interstitial H near the interface of amorphous Al2O3 on SnO(001) (0.0 Å into the SnO from interface 1, bonded to 1 O at charge +1, bonded to 1 Sn at charge -1) was studied in HSE06+D3(BJ) (remark: one site in one model; a metastable level; includes a wider rearrangement of the stack; the H stays a proton, with its electrons on the stack's own atoms; this method missed its lab check), where its transition level above valence band of SnO (0/-1) equals 0.22 eV, its transition level below conduction band of SnO (0/-1) equals 0.02 eV, its transition level above valence band of amorphous Al2O3 (0/-1) equals 3.21 eV and its transition level below conduction band of amorphous Al2O3 (0/-1) equals 2.23 eV.